H in W containing 20 ppm Hf at 270 °C by PBE with harmonic solubility and trapping → log10 of the apparent Sieverts' constant in mol/(m³ Pa^½) -9.54
H in vacancy-containing W (c<sub>vac</sub> = 12 ppm) subjected to −1 GPa at 500 °C by PBE with harmonic solubility and trapping (remark: positive pressure is hydrostatic tension) → log10 of the apparent Sieverts' constant in mol/(m³ Pa^½) -2.89
hydrogen in palladium with a vacancy concentration of 1000 ppm at 130 °C by PBE with harmonic solubility and trapping → log10 of the apparent Sieverts' constant in mol/(m³ Pa^½) 2.14